Simulation summary

Q: What does DFT-HSE06 give for Pb₂CaB₆O₁₂ (R3̄)?
A: The calculated electronic band gap is 5.8 eV.

Q: What does SOGGA give for thortveitite-type Mg2As2O7 (C2/m)?
A: The calculated electronic band gap is 3.4 eV.

Task: estimate the DFT-HSE06 result for Ba3Tb2O5Cl2 (I4/mmm) (-1.2% biaxial strain in the (110) plane) (remark: doubtful: the k-points may have missed a band edge, or a crossing of bands).
Answer: calculated electronic band gap 3.5 eV

Q: What does WC give for RuNiGe₂Si₂ (R3̄m)?
A: The calculated electronic band gap is 0.0 eV.

Task: estimate the DFT-HSE06 result for Mg₅NiIn (P4/mmm) (ε_biax = +0.75% in the (001) plane).
Answer: calculated electronic band gap 0.0 eV

Q: What does MS1 give for MgZr₃N (Pm3̄m)?
A: The calculated electronic band gap is 0.0 eV.

Task: estimate the DFT-HSE06 result for LiMgLa₂Rh₂Si₄ (C222).
Answer: calculated electronic band gap 0.0 eV

Q: What does SOGGA give for Co₂PtNi (Amm2)?
A: The calculated electronic band gap is 0.0 eV.